| Compound | System | Method | Remark | Average cation–OH bond length for 2-fold coordinated OH on the negative polar surface [Å] | Mean net charge from Bader analysis of OH with 2 cation neighbours on the polarisation's negative face [e] |
|---|---|---|---|---|---|
| a free-standing (001) film of 3 cation layers cut from polar orthorhombic (Pca21) ZrO2 | polar axis c, with 1 × (OH⁻ added on the positive face and H⁺ added on the negative face) per 27 Å² cell | r²SCAN+rVV10 | not checked against measurements | 2.20 | -0.68 |